Simulation summary

- (001)-oriented orthorhombic MoCoIr2 surface [No. 63]: RPBE hydrogen adsorption energy calculated with the RPBE functional -0.48 eV, OH adsorption energy using the revised PBE functional of Hammer, Hansen and Nørskov -0.32 eV, E_ads(H) − E_ads(OH) (RPBE) -0.15 eV
- orthorhombic Li5AlTe4 [No. 59]: HSE computed lowest direct bandgap 3.07 eV
- cubic CaNiSi [No. 198]: r²SCAN E_f -0.58 eV per atom
- rhombohedral Sr6C32F7 [No. 146]: r²SCAN area-averaged γ of the equilibrium crystal shape (ECS) 0.50 J/m2, Wulff area fraction of the main facet family 57 %, equilibrium morphology flatness 5.85, equilibrium crystal shape (ECS) elongation 1, formation energy E_f of 5 nm NPs -0.867 eV per atom
- rhombohedral CoAlO3 [No. 148]: r2SCAN+U magnetic moment per atom 0.00 μB/atom
- tetragonal ZrW4Al [No. 129]: r²SCAN compression modulus 201 GPa
- (101)-oriented tetragonal GaAl2N3 surface [No. 119]: r²SCAN (remark: may be polar) γ_surf 3.04 J/m2
- tetragonal SrRu2O8 [No. 82]: r²SCAN max. atomic moment 0.39 Bohr magnetons, saturation magnetisation μ_0M_s 0.13 T, energy of the lowest non-ferromagnetic order relative to the ferromagnetic state 4 meV per magnetic atom